- tetragonal SrHfO3 (#140): PBE0 formation energy -3.5 eV/atom [expt.: SrHfO3 (monoclinic): formation enthalpy = -1783.6 kJ/mol (298 K)]
- Cu2Cd3O4Cl2 (I4/mmm): r2SCAN formation energy -1.0 eV/atom
- Tl2Hg3Se3S (#5): r²SCAN+rVV10 formation energy -0.3 eV/atom
- CaLa2Os2Be2 (I4/mmm): r²SCAN+rVV10 formation energy -0.1 eV/atom
- MnPtAs (P4/nmm): PBE formation energy -0.1 eV/atom
- Ca2CO4 (#62): HSE06 formation energy -2.4 eV/atom
- LiNdPb6 (#123): r2SCAN formation energy -0.3 eV/atom
- CuTaSe2 (#186): r2SCAN formation energy -0.6 eV/atom
- ThTiO4 (#14): r2SCAN formation energy -3.7 eV/atom
- NaMnF5 (#71): HSE06 formation energy -2.6 eV/atom
- Ca4Mn3O9 (Imm2): r²SCAN+U formation energy -2.6 eV/atom
- MgCo6Si6 (#191): PBE formation energy -0.5 eV/atom